Simulation summary

Compound  Symmetry  Theory  K0 [GPa]
orthorhombic HgMg3Te2Se2  Amm2  LDA  45
orthorhombic Ba2MgCd3Ge4  C222  PET-OMat-S (machine-learned potential)  41
ScInW2O8  P-3m1  PET-OMat-S (machine-learned potential)  32
trigonal SrCdZn2Si2  P-3m1  PET-OMat-S (machine-learned potential)  54